First-principles data

[revTPSS] Sr4Sb2O (space group I-42d): volumetric mass density = 3.54 g cm⁻³
[r2SCAN] Zn4CuBa4Cs2Ge5Si24 (space group I-4): volumetric mass density = 4.17 g cm⁻³, decomposition energy (negative if stable) = 27 meV/atom, cohesive energy of the solid = 3.97 eV/atom, density of states at the Fermi energy = 0.27 per eV per atom
[r2SCAN+U] gallium vanadium oxide GaVO4 (space group I-4): volumetric mass density = 2.63 g cm⁻³, decomposition energy (negative if stable) = 36 meV/atom
[r2SCAN] GaNbSi2N4 (space group P-6m2): volumetric mass density = 4.95 g cm⁻³, cohesive energy of the solid = 5.70 eV/atom, density of states at the Fermi energy = 0.225 per eV per atom
[r2SCAN] cesium tin oxide Cs2Sn2O3 (space group I213): volumetric mass density = 5.00 g cm⁻³, decomposition energy (negative if stable) = 10 meV/atom, cohesive energy of the solid = 3.91 eV/atom; vs experiment: Cs2Sn2O3 (orthorhombic, Pnma): density = 4.84 g/cm³
[r2SCAN] cesium sodium yttrium bromide Cs2NaYBr6 (space group P21/c): volumetric mass density = 3.91 g cm⁻³, decomposition energy (negative if stable) = -14 meV/atom, cohesive energy of the solid = 3.56 eV/atom; vs experiment: Cs2NaYBr6 (Fm-3m): density = 3.9 g/cm³ (Ce-doped)
[r2SCAN] Ta2Si (space group I4/mcm): volumetric mass density = 13.48 g cm⁻³, cohesive energy of the solid = 7.47 eV/atom, density of states at the Fermi energy = 0.475 per eV per atom; vs experiment: density = 13.54 g/cm³ (X-ray)
[r2SCAN] ScHf5Pd16Si7 (space group Pmm2): volumetric mass density = 10.59 g cm⁻³, decomposition energy (negative if stable) = 56 meV/atom, cohesive energy of the solid = 5.45 eV/atom, density of states at the Fermi energy = 0.40 per eV per atom
[r2SCAN] rock-salt CaTe (space group Fm-3m): volumetric mass density = 4.29 g cm⁻³, cohesive energy of the solid = 4.10 eV/atom; vs experiment: density = 4.33 g/cm³ (B1), cohesive energy = 662 kJ/mol, or 3.43 eV per atom (heats of formation)
[PBEsol] intermetallic LaPdPt2 (space group R-3m): volumetric mass density = 14.06 g cm⁻³, decomposition energy (negative if stable) = 6 meV/atom, density of states at the Fermi energy = 0.76 per eV per atom
[r2SCAN+rVV10] Bi3SrRaK3S8 (space group R-3m): volumetric mass density = 4.87 g cm⁻³, decomposition energy (negative if stable) = 10 meV/atom, cohesive energy of the solid = 3.72 eV/atom
[r2SCAN] NbSi2N4 (space group P-6m2): volumetric mass density = 4.15 g cm⁻³, decomposition energy (negative if stable) = 115 meV/atom, cohesive energy of the solid = 6.13 eV/atom
[PBEsol] yttrium rhodium silver silicide YRhAgSi (space group Cmcm): volumetric mass density = 7.37 g cm⁻³, decomposition energy (negative if stable) = 45 meV/atom, density of states at the Fermi energy = 0.53 per eV per atom
[r2SCAN] Al15Mg6Li11As4Se8S20 (space group P-42m): volumetric mass density = 2.64 g cm⁻³, decomposition energy (negative if stable) = 30 meV/atom, cohesive energy of the solid = 4.02 eV/atom
[r2SCAN] bismuth tin oxide Bi2Sn2O7 (space group P41212): volumetric mass density = 8.37 g cm⁻³, cohesive energy of the solid = 4.44 eV/atom
[r2SCAN] delta-TaN (space group Fm-3m): volumetric mass density = 15.24 g cm⁻³, cohesive energy of the solid = 7.33 eV/atom, density of states at the Fermi energy = 0.365 per eV per atom; vs experiment: density = 15.6 g/cm³ (δ, fcc); TaN (hexagonal, P-62m): cohesive energy = 7.8 eV per atom (atomization enthalpy at 298 K, thermochemical cycle)